First-principles data

| compound | space group | system | method | remark | result |
|---|---|---|---|---|---|
| reaction [CH3][N]1[SiH]2[N]([CH3])[C]12[CH3]* → cyclo[C(CH3)(NCH3)N(CH3)SiH]* on Co(0001) | - | - | rev-vdW-DF2 | this method missed its lab check; the path may rise further; it probably has a faster way to split; only an estimate, as no saddle converged; further bonds break past the saddle | energy barrier for the surface reaction from the adsorbed initial state 1.05 eV; transition-state energy relative to the gas-phase reactant -2.37 eV |
| a-SiO2 with F at an areal density of 4.1 × 10¹⁴ cm⁻² | - | etch step (*O)SiF3 + H(g) → *OH + SiF3(g) (H• breaking the last Si-O back bond, from the O side; once the site has reacted with 1 HF), at a site with one Si that starts bonded to F at 1.56, F at 1.57, F at 1.57 and O at 1.61 Å, whose 1.61 Å bond breaks, 1.45 nm² cell | r2SCAN+rVV10 | one patch of a glass that a learned potential made; one site of one small amorphous model; the surface is metastable, as it has a lower form | Δμ per cell along the outward normal (final minus initial surface, any gaseous product removed) -0.12 e Å |
| low-density non-crystalline InGaZnO4 (mass density 5.53 g/cm³) | - | O atom (neighbours Ga at 2.00 Å (which has 5 O), In at 2.11 Å (4 O), Zn at 2.14 Å (4 O), In at 2.26 Å (5 O); 2.76 Å from the defect) at an O vacancy (charge +2; the missing O was bonded to 2 In, 1 Ga and 1 Zn; nearest metals Ga at 2.0 Å, Zn at 2.0 Å, In at 2.2 Å, In at 2.7 Å and In at 2.8 Å), 1 eV broadening, energy scale calibrated to ZnO's measured peak | LAK with a full core hole on r2SCAN geometries | not checked against measurements; a learned potential made the glass | σ_peak (O K-edge absorption, 1st of 4 peaks) 0.78 Mb; σ_peak (O K-edge, 2nd of 4 peaks) 0.85 Mb; photoabsorption cross-section σ at the 3rd of 4 O K-edge peaks 0.66 Mb; O K-edge XAS peak cross-section (peak 4 of 4) 0.46 Mb |
| h-BN | P63/mmc, No. 194 | C_{B}–Mg_{B}, at the measured lattice, charge 0, atom: N with 1 C at 1.30 Å, 1 B at 1.44 Å and 1 Mg at 1.94 Å, 1.3 Å from the defect | r2SCAN | - | ground-state Bader charge of N -1.78 e; Bader charge difference Δq of N (defective minus pristine crystal) 0.44 e |
| Ti vacancy in a stack of monoclinic HfO2(001) between TiN(111) electrodes | - | in the electrode's outer plane at interface 1, at a site bonded to 1 Hf + 3 N + 1 O, 6.3×10¹³ per cm² | LAK | one site in one model; the defect moves or rebonds away from this site; not checked against measurements | formation energy at the electrode's Fermi level against hcp Ti 1.64 eV |
| cluster of 6 palladium atoms on hydroxylated monoclinic HfO2(-111) with 2.3 terminal OH per nm² and 2.3 bridging OH per nm² | - | unreacted with the surface | rev-vdW-DF2 | the same calculation in r2SCAN+rVV10 missed its lab check | E_upright/heaped − E_flat -1.37 eV |
| the reaction Co(EtCp)2* → Co(EtCp)* + (EtCp)* on Si-terminated CoSi2(111) precovered with 5.4 Cl per nm² | - | 1.49 nm² cell | harmonic transition-state theory on optB88-vdW//rev-vdW-DF2 | the same calculation in rev-vdW-DF2 missed its lab check on clean surfaces' barriers; includes a transfer of charge that depends on the cell, and is probably overstated; the saddle has no imaginary mode on a rigid slab; DFT didn't follow the whole path; the saddle is mainly another motion than the bond's breaking; may be too fast, as any rise to the separated fragments isn't counted | log10 of the rate constant of the forward reaction in s⁻¹ at 200 °C -16.7; log10 of the rate constant of the forward reaction in s⁻¹ at 300 °C -11.7; log10 of the rate constant of the forward reaction in s⁻¹ at 400 °C -8.2 |
| single Au atom adsorbed on the W(110) surface at a biaxial tensile strain of 3% | - | - | PBEsol | the same calculation in r2SCAN+rVV10 missed its lab check on metal adatoms | ΔE_ads from the free atom (negative = exothermic) -4.226 eV |
| ZrO2(001) (monoclinic, clean surface) | - | ordered monolayer of the carboxylic acid C11H5F17O2 (R-COOH → RCOO* + H*, R = 1H,1H,2H,2H-perfluorodecyl, H* on a surface anion), 1.86 molecules per nm², 1 per cell | rev-vdW-DF2 | this kind of calculation missed its lab check; includes a rearrangement of the surface | monolayer thickness d between the uppermost atoms of the uncoated substrate and of the molecules, neglecting H 8.6 Å |
| elementary step Ir(acac)(CO)2(ads) → Ir(acac)(CO)(ads) + CO(ads) on CH3-precovered Ir(211) (6.6 CH3/nm²) | - | 1.82 nm² cell, acac: acetylacetonate | harmonic transition-state theory on RPBE//rev-vdW-DF2 | may be too fast, as any rise to the separated fragments isn't counted | log₁₀ of the reaction probability per gas-surface collision at 300 °C, without blocking by the layer -29.5 |
| diamond cubic Si | Fd-3m, No. 227 | point defect Rh_{Si}, neutral, 1 unpaired electron, 1e20 defects/cm³, 300 K, relaxation-time approximation | HSE06 (partly with r2SCAN force constants) + T-matrix and Boltzmann transport | the same calculation in r2SCAN missed its lab check; leaves out scattering by the defect's spin or reorientation; rough, as its electronic state depends on the k-points | vibrational frequency below which modes carry 50% of the phonon heat flux 4.5 THz; MFP below which phonons contribute 50% of the lattice thermal conductivity 53 nm |
| trigonal Ta2C | P-3m1, No. 164 | fluorine trapped by the carbon vacancy, F next to 6 Ta, including the vacancy's formation, F taken from HF with release of H2, removed C referred to the pure element | RPBE on rescaled r2SCAN geometries | not checked against measurements | solution energy without ZPE correction 4.58 eV; solution energy including r2SCAN zero-point energy 4.52 eV |